## Mo2W8V2O35 (space group P-1, No. 2)
r2SCAN results
electronic part of the relative permittivity at the r²SCAN level: 5.30

## AlTe (aluminum monotelluride) (space group R3m, No. 160)
HSE06+D3 results
total magnetic moment per atom: 0.00 μ_B/atom

## Au5Ag6Pt19B4 (space group Cm, No. 8)
r2SCAN results
density ρ: 17.45 g cm⁻³
formation energy with respect to competing phases: 34 meV atom⁻¹
atomization energy per atom: 5.04 eV atom⁻¹
Fermi-level density of states: 0.36 per eV per atom

## Zr4HgSr23O32 (space group Amm2, No. 38)
r2SCAN results
volume per atom: 17.4 Å3/atom

## Li4Cd2P2Se (space group P-3m1)
r2SCAN results
bulk modulus: 47 GPa

## GdLi3I6(010) (space group C2/m, No. 12)
r2SCAN results
IP: 6.56 eV

## Bi2Ba2O7 (space group Imma, No. 74)
r²SCAN+rVV10 results
bulk modulus: 116 GPa

## Na2N2H6Te (space group C2/m, No. 12)
G0W0 with spin-orbit coupling results
calculated band gap Eg: 3.79 eV

## ThBeN2 (space group Pna21, No. 33)
r²SCANh results
calculated band gap Eg: 2.79 eV

## OsW7C8 (space group P-6m2, No. 187)
r2SCAN results
heat of formation: -0.09 eV atom⁻¹

## BaSrSF2 (space group P3m1)
r2SCAN results
total magnetic moment per atom: 0.00 μ_B/atom

## Ti2VN3 (space group Immm), (001) surface
r2SCAN results
γ_surf: 1.47 J/m2